Calculated properties

Sr2CuO3 (Immm) by HSE06 -> N(E) within ~0.4 eV of EF 0.090 states/eV per atom
D024 TiPd3 (P63/mmc), Mn substituting for Ti (site 2 of 2), 1 in 12 by r²SCAN+rVV10 -> N(E) within ~0.4 eV of EF 0.249 states/eV per atom, spin polarization near EF 4.36 %, total spin moment ms of the cell 4.981 Bohr magnetons, maximum local spin moment 4.400 Bohr magnetons
RaAs3 (C2/m), Rb substituting for Ra, 1 in 8 by r²SCAN+SOC -> N(E) within ~0.4 eV of EF 0.123 states/eV per atom
AuO (C2/c), neutral Au vacancy (next to 4 O), 32-atom cell by PBEsol -> N(E) within ~0.4 eV of EF 0.305 states/eV per atom
Co7Pt (#225), point defect Pd_{Pt}, 1 in 4 by r²SCAN+rVV10 -> N(E) within ~0.4 eV of EF 0.849 states/eV per atom, spin polarization near EF -71.11 %, total spin moment ms of the cell 54.35 Bohr magnetons, maximum local spin moment 1.996 Bohr magnetons
CaLa4Se5 (#87) by GAM -> N(E) within ~0.4 eV of EF 1.175 states/eV per atom
Ti4Fe3Rh (#123) by PBEsol -> N(E) within ~0.4 eV of EF 0.790 states/eV per atom, spin polarization near EF 14.67 %, maximum local spin moment 0.343 Bohr magnetons
Sc5Ti3N8 (#166), point defect In_{Sc} (site 1 of 3), 20% In by HSE06 -> N(E) within ~0.4 eV of EF 0.192 states/eV per atom